Calculated properties

La2NiAlO6 (space group No. 14) by PBEsol+DMFT at 600 K -> magnetic-ion contribution to the states at the poorer edge of that gap 10 %